Calculations on a Hf atom (bonded to 5 O at 1.94 to 2.15 Å; 2.2 Å from the defect's centre; 0.8 Å into the amorphous HfO2 from the interface) at an O vacancy (charge +1; spin moment 1 μB; 2.7 Å into the amorphous HfO2 from the interface) in a stack of amorphous SiO2 with an amorphous HfO2 overlayer with PBEsol ΔSCF on HSE06 geometries (remark: atoms' shifts narrowly missed their lab check; one small model of the interface; includes a wider rearrangement of the stack; the frozen core made Hf's shifts 21% too large in test molecules) yield a Hf 4f core-level shift in the initial-state approximation, relative to the average for atoms inside the amorphous HfO2 in the absence of the defect of 0.13 eV.